First-principles data

formula; symmetry; theory; calculated Kane energy at the minimum direct band gap [eV]
Ba2ZrPoO6; #225; r2SCAN meta-GGA; 0.75